We ran Boltzmann equation in PET-MAD, on a structure that the potential relaxed and DFT didn't on Si₃P₄ in C2/m (temperature: 300) and found that its share of the lattice thermal conductivity that is tunnelling between modes at 300 K by the Boltzmann equation in a learned potential is 0.00 %, its share of the heat-carrying phonons' scattering that is by four-phonon collisions at 300 K by the Boltzmann equation in a learned potential is 7.0 %, its free path beyond which half of the heat is carried at 300 K by the Boltzmann equation in a learned potential is 138.4 nm, its lattice thermal conductivity along a at 300 K by the Boltzmann equation in a learned potential is 7.12 W/(m K), its lattice thermal conductivity along b at 300 K by the Boltzmann equation in a learned potential is 59.10 W/(m K) and its lattice thermal conductivity along c at 300 K by the Boltzmann equation in a learned potential is 22.59 W/(m K).